* H-passivated InP(001) with a 2×2 reconstruction, reaction GaCl3(g) + H* → GaCl2* + HCl(g) (exchange with a surface group; the molecule's Cl atom bonds to the surface group's H atom, and the rest of the molecule stays on the surface) at a surface P atom, a single H on every dimer, surface cell of 1.39 nm²: rev-vdW-DF2//r2SCAN+rVV10 (remark: not checked against measurements; the saddle may be that of another motion) energy barrier measured from the adsorbed state 1.67 eV, apparent activation energy (TS relative to the separated reactants) -0.01 eV, reverse barrier height with respect to the products in their adsorbed state 0.09 eV, overall reaction barrier, maximum energy rise from any state to a subsequent state, including product desorption 1.93 eV
* diamond-cubic Ge in Fd-3m, Bi on Ge's site next to P on Ge's site, in its lowest form at each charge: HSE06 (remark: the pair may not be bound) ε(2+/0) − E_v 0.25 eV, dε(+2/0)/dP, referenced to the VBM -12 meV/GPa, pressure derivative of the (+2/0) level depth below the conduction-band minimum 63 meV/GPa